DFT results

Ca2LaIn3 [Cmmm] / DFT-r2SCAN / n(In 5p) per atom summed over filled states 2.5 / barycentre of the filled part of the In 5p band referenced to the Fermi energy -1.59 eV
Ba$_4$Zn$_6$F$_{19}$ [I23] / DFT-r2SCAN / volume-normalised absorption cross-section of a small spherical particle in water over 400–700 nm 1.1 μm²/μm³ / volume-normalised absorption cross-section of a small spherical particle in water over 700–1350 nm 6.5 μm²/μm³
Pt$_2$PdSn [P4/mmm] / DFT-r2SCAN / unscreened Drude plasma frequency ħω_p 2.36 eV / minimum principal-axis bare plasma energy ħω_p,min 2.13 eV / lowest plasmon excitation energy 19.55 eV / plasmonic quality factor −ε$_1$/ε$_2$ at 633 nm 0.05 / solar absorptance α$_s$ (opaque) 40 % / daylight transmittance of a 10 nm film 13 %
LiTlUBr$_6$ [P$\bar{3}$1c] / r2SCAN+U / shortest Li–Br bond length 2.78 Å / shortest U–Br bond length 2.80 Å / shortest Tl–Br bond length 3.31 Å